Simulation summary

formula & symmetry & case & theory & remark & result \\
\hline
monoclinic ZrO2 & P21/c & Ta on Zr's site next to interstitial H, charge 0, C1 symmetry & r2SCAN & - & bond length H-Ta (at the defect) 1.748 Å; net spin moment 0 μB \\
α-cristobalite SiO2(101) with 4.9 Q³ silanols/nm² & - & Cl atom (bonded to Al; accepting an H bond from O) of intact adsorbed AlCl, adsorbed at a surface density of 0.61 × 10¹⁴ per cm² & r2SCAN+rVV10 & at best metastable, as a reacted form is lower & bond length Cl-Al 2.22 Å; hydrogen-bond length from H to its acceptor (accepted from O) 2.37 Å; height above the adsorbate-free surface's top heavy atom 2.2 Å \\
Si0.5Ge0.5(100)-(2×1), with one H on each dimer atom, after adsorbing 2.4 HF per nm² & - & 1.23 nm² cell & r2SCAN+rVV10 & a rebuilt layer, which a real surface needn't reach; from a provisional projection; one random arrangement of the alloy & mean H-Ge ICOHP (added H bonded to 1 Ge) -5.95 eV; mean H-Ge bond order ICOBI (added H bonded to 1 Ge) 0.94 \\
monoclinic HfO2 & - & C_O-Ta_Hf pair, charge +2, at a 3-fold site of O, C1 symmetry, atom: the defect's C, with 1 O, 1 Ta and 1 Hf as neighbours & r2SCAN & - & on-site force constant (stiffest axis, with all other atoms held) 29.7 eV/Å²; on-site force constant (middle axis, with all other atoms held) 16.7 eV/Å²; on-site force constant (softest axis, with all other atoms held) 6.80 eV/Å² \\
non-crystalline In–Ga–Zn oxide with [In]:[Ga]:[Zn] = 2:2:1 & - & In atom (bonded to 5 O; 3.27 Å from the defect) at interstitial H (charge -1; as a hydroxyl; nearest metals Zn at 2.5 Å, In at 2.7 Å, Zn at 2.7 Å, In at 3.0 Å and Ga at 3.1 Å) & HSE06 on r2SCAN geometries & such values missed their lab check, which had only other elements; a learned potential made the glass; metals trap two of the electrons, and in HSE06 such forms are almost never as stable as charge +1 & quadrupole coupling C_Q of ¹¹⁵In 135 MHz \\
the gas-phase dissociative ionization e⁻ + TaO(OMe) → Ta(OMe) + O⁺ + 2 e⁻ & - & - & r2SCAN-D4//ωB97X-D3(BJ) & not checked against measurements & thermochemical threshold energy at 0 K 22.18 eV \\
non-crystalline In–Ga–Zn oxide with [In]:[Ga]:[Zn] = 1:1:4 & - & O atom (neighbours Zn at 1.96 Å (which has 4 O), Zn at 2.04 Å (5 O), In at 2.07 Å (5 O), Zn at 2.08 Å (4 O); 2.49 Å from the defect) at interstitial H (charge -1; as H on metal; nearest metals Ga at 1.5 Å, Ga at 2.3 Å, Zn at 2.5 Å, Zn at 3.0 Å and Ga at 3.1 Å) & r2SCAN & such values missed their lab check; a learned potential made the glass; usually not the lowest form at this charge & quadrupole coupling C_Q of ¹⁷O 3.86 MHz; field-gradient asymmetry η 0.56 \\
Si-doped antipolar orthorhombic Pbca Hf0.5Zr0.5O2 with 6.25% of the cation sites occupied by Si & - & on a (001) polar-phase template at -1% epitaxial strain, in its own energetically favored orientation, one Hf15Zr15Si2O64 quasirandom configuration & PBEsol & not checked against measurements; the monoclinic phase is strongly distorted & energy relative to the monoclinic film 41.6 meV per formula unit \\
an isolated pair of neutral Rb and La atoms & - & lowest electronic state found, relative to the separate atoms & scalar-relativistic MP2 & not checked against measurements & interaction energy (0.9 Å apart) 395.5 eV; interaction energy (1 Å apart) 268.1 eV; interaction energy (1.1 Å apart) 185.9 eV; interaction energy (1.2 Å apart) 130.0 eV; interaction energy (1.3 Å apart) 91.86 eV; interaction energy (1.4 Å apart) 65.45 eV \\
H-covered Si(001)-2×1, strained by +1.5% in its plane & - & reaction H(g) + H* → H2(g) (abstraction by a radical) at a surface Si atom, in-plane supercell area 2.44 nm² & r2SCAN+rVV10 & not checked against measurements & reaction energy (from the separated reactants to the separated products) -1.18 eV; reaction energy (from the separated reactants to the adsorbed products, before desorption) -1.20 eV; desorption energy of the gaseous product 0.02 eV \\
cubic TiN & Fm-3m, cubic & close-packed A-type ledge, whose riser is a square microfacet, on the (111) face (nitrogen termination), unreconstructed single-layer step, vicinal (113) surface, terrace width 4.3 Å, second most stable edge termination in PBEsol at mid-range chemical potentials, lowest-coordinated atom Ti (CN 3), deficit of 1.3 N atoms per period relative to bulk and terraces & LDA on rescaled PBEsol geometries & such dipoles came out smaller than the few measured ones & step dipole moment per period (positive if it lowers the work function) 1.435 D \\
cubic rocksalt (B1) GaN with zinc and hafnium substituting 25% and 25% of the cations, respectively & - & unstressed, disorder represented by a single Ga24Zn12Hf12N48 quasirandom cell & LDA & not checked against measurements & lattice constant a 4.311 Å \\
bixbyite In2O3 & Ia-3, cubic & diffusion of O-site S via O vacancies, path: the lowest for long-range travel, charge +2 & HSE06 & a rival form or path lies close; not checked against measurements & lowest principal value of the saddle's elastic dipole less the ground state's orientation average (positive if it expands the crystal) 3.0 eV; middle principal value of the saddle's elastic dipole less the ground state's orientation average (positive if it expands the crystal) 8.5 eV; highest principal value of the saddle's elastic dipole less the ground state's orientation average (positive if it expands the crystal) 17.4 eV \\
Ir(111) with a quarter monolayer of O adsorbed at fcc hollows in a (2×2) pattern & - & Cl atom (in CH3Cl2Si; bonded to Si) of reacted SiMeCl3 (split into CH3Cl2Si (on Ir and O) and Cl (on Ir)), adsorbed at a surface density of 0.98 × 10¹⁴ per cm² & RPBE ΔSCF on r2SCAN+rVV10 geometries & not checked against measurements; other products may be lower & core-level Cl 2p3/2 binding-energy shift (relative to Cl bonded to Si in gaseous SiMeCl3, after adding the adsorbate-free surface's work function) -1.31 eV \\
amorphous GaZnO_x (Ga/Zn = 2/1) & - & O atom (bonded to 2 Ga and 1 Zn at 1.87 to 1.91 Å), defect-free, melt-quenched sample 2 & LAK on r2SCAN geometries & such values missed their lab check; a learned potential made the glass & quadrupole coupling C_Q of ¹⁷O 4.91 MHz \\
amorphous Ta2O5 with 4.7 OH per nm² & - & reaction O-H* + MoO2Cl2 → O-MoO2Cl* + HCl at a full inhibitor layer of acetic acid (bound by AcOH + OH* → C2H3O2* + H2O; 3.9 per nm²), less one molecule per cell,, 1.27 nm² cell, gas at 10 Pa & transition-state theory on ωB97M-V//r2SCAN+rVV10 & not checked against measurements; from a constrained structure, not a true saddle; one patch of a glass that a learned potential made; the slab has a lower form; with estimated vibrations & Arrhenius activation energy of the reaction from the adsorbed state (400 °C) 1.44 eV; log10 of the rate constant of the reaction from the adsorbed state in s⁻¹ (400 °C) 2.4; log10 of the reaction probability per collision (400 °C) -3.0 \\
SiCl3F on Si-terminated NiSi2(111) & - & - & detailed balance with unit sticking on rev-vdW-DF2 & this method missed its lab check on binding energies & log10 of the desorption rate constant in s⁻¹ (200 °C) 12.5; log10 of the desorption rate constant in s⁻¹ (300 °C) 13.1; log10 of the desorption rate constant in s⁻¹ (400 °C) 13.4 \\
unimolecular gas-phase decomposition of CF3CH2I to CF3 + CH2I & - & parent molecule: 1,1,1-trifluoro-2-iodoethane & B2GP-PLYP-D3(BJ)//ωB97X-D3(BJ) & not checked against measurements & bond dissociation energy at 0 K 4.02 eV \\
OCHNCHC(O)O* → OCHNCHCO* + O* on Cu(111) & - & - & rev-vdW-DF2 & this method missed its lab check & activation barrier from the adsorbed reactant 0.95 eV \\
Ru(C4H4NO2)(H2O)5²⁺ (aq) & - & octahedral, doublet, ligand bound by 1 amide N; ligand, in any protonation state: succinimidate & ωB97M-V/SMD//B3LYP-D4 with no outer waters & - & Wiberg bond order from Ru to the ligand's amide N 0.48; lowest Wiberg bond order from Ru to water 0.27; highest Wiberg bond order from Ru to water 0.42 \\
two-atom system of uncharged F and Sb in free space & - & lowest-energy state found, μ > 0 for Sb(δ+) polarity & scalar-relativistic r2SCAN & - & dipole moment (1.1 Å apart) -2.66 D; dipole moment (1.2 Å apart) -2.08 D; dipole moment (1.3 Å apart) -1.52 D; dipole moment (1.4 Å apart) -0.95 D; dipole moment (1.5 Å apart) -0.36 D; dipole moment (1.6 Å apart) 0.24 D \\
gas-phase reaction RhF6 → RhF5 + F & - & - & ωB97M-V//PBE0-D3(BJ) & not checked against measurements & reaction enthalpy at 298 K 160.5 kJ/mol \\
Ru(0001)-(2×2) with 0.25 ML of O in hcp sites & - & N atom (bonded to 2 C and Ta; one of 5 alike) of intact adsorbed Ta(NMe2)5, adsorbed at a surface density of 0.99 × 10¹⁴ per cm² & r2SCAN ΔSCF on r2SCAN+rVV10 geometries & its lab check passed, but had no case like this; the hole is probably overscreened in this small cell & core-level N 1s binding energy (from the Fermi level, calibrated to one measured line) 397.83 eV \\
gas-phase reaction MoOCl4 + C6H5OH → MoO(OC6H5)Cl3 + HCl & - & second reactant: a molecular model of a phenolic hydroxyl; surface modeled: an oxidised carbon mask, or a resist & r2SCAN-D4//ωB97X-D3(BJ) & not checked against measurements & reaction enthalpy at 298 K -40.6 kJ/mol \\
product complex of the gas-phase protolysis WH2Cp2 + HI → WH2CpI + CpH & - & S = 0 & ωB97X-D3(BJ) & - & entropy at 298 K and 1 bar relative to the separated reactants -145.9 J/(mol K); total Hirshfeld charge on the first reactant's atoms 0.22 e \\
reaction MoCpN(CO)* → MoCpN* + CO* on Mo(110) & - & - & r2SCAN+rVV10//rev-vdW-DF2 & this method puts whole depositions too far uphill & reaction energy (each species adsorbed separately) 0.72 eV \\
hydrogenated amorphous silicon carbonitride (SiCN:H) with 21% H (modelled as Si46N32C26H28) & - & reaction Si-H + HF → Si-F + H2 of one molecule with one Si-H bond, at one 1.48 Å bond picked for a low product, with the attacked Si bonded to 1 H and 3 N, and the leaving H to 1 Si, in the product & r2SCAN+rVV10 & the glass is a bond-switching model & Bader charge of the attacked Si 3.14 e; Bader charge of the molecule's F -0.87 e \\
amorphous In-Ga-Zn oxide (In:Ga:Zn = 5:1:6) & - & O atom (bonded to 1 In and 3 Zn; 2.74 Å from the defect) at interstitial H (charge -1; as a hydroxyl; nearest metals Zn at 2.4 Å, Zn at 2.5 Å, Zn at 2.5 Å, Ga at 2.7 Å and In at 2.8 Å) & LAK on r2SCAN geometries & such values missed their lab check; a learned potential made the glass; it may ionize in a larger cell; metals trap two of the electrons, and in HSE06 such forms are almost never as stable as charge +1; includes a lasting rearrangement of the glass & quadrupole coupling C_Q of ¹⁷O -2.13 MHz \\
polar orthorhombic (Pca2_1) ZrO2, Y on 3.12% of cation sites, Ga on 3.12% of cation sites, compensating O vacancies on 1.56% of O sites & - & stress-free cell, one SQS of composition Zr30YGaO63, uniform +P to -P reversal, polar ↔ spacer layers & r2SCAN & not checked against measurements & switching barrier 27.9 meV per formula unit; energy of the reversed state relative to the start, with the dopants left in place 12.5 meV per formula unit; spontaneous polarization (half the charge switched along c) 45.6 μC/cm² \\
zircon (ZrSiO4) & - & V_O-V_O pair, minimum-energy configuration at every charge state & DD-r2SCAN & not checked against measurements & relaxation volume (charge +1, Fermi level at the valence band top) -2.6 Å³; relaxation volume (charge +1, Fermi level at the conduction band bottom) 1.7 Å³ \\
two-atom system of uncharged Ag and Ta in free space & - & lowest-lying state found, measured from the free-atom dissociation limit & scalar-relativistic MP2 & not checked against measurements & interaction energy (0.9 Å apart) 394.8 eV; interaction energy (1 Å apart) 240.2 eV \\
(100) surface of HfF4 with one extra HfF4 unit & - & reaction Hf* + PMe3(g) → Hf(PMe3)* at the added Hf atom (originally bonded to 6 F), 1.52 nm² slab cell & rev-vdW-DF2//r2SCAN+rVV10 & not checked against measurements & reaction energy of the ligand's uptake -1.38 eV \\